According to r2SCAN, the 180° ferroelectric domain wall parallel to (010) in the polar orthorhombic (Pca2_1) phase of ZrO2 (with the tetragonal pattern reversed and the polar layers in register, which is locally Pbca, at -3% biaxial strain across the polar axis) (remark: not checked against measurements; a lower form on the path isn't counted) has a domain wall energy of -72.3 mJ/m² and an activation energy for concerted one-step motion of the full wall with oxygen crossing the cation plane of 141.0 mJ/m².

At the r2SCAN+rVV10 level, the 180° ferroelectric domain wall parallel to (100) in the polar orthorhombic (Pca2_1) phase of HfO2 (with the tetragonal pattern reversed and the polar layers in register) (remark: not checked against measurements) shows a domain wall energy of 283.3 mJ/m², an E_b for whole-wall migration by one step, oxygen staying within its cation tetrahedron of 1023.6 mJ/m², an electric field at which the rigid-wall migration barrier vanishes at 0 K, with oxygen staying inside its cation tetrahedron of 87 MV/cm, a difference in polarization between the two sides of the wall, O staying in its cation tetrahedron of 108.0 μC/cm2 and a wall-normal expansion of -4 pm.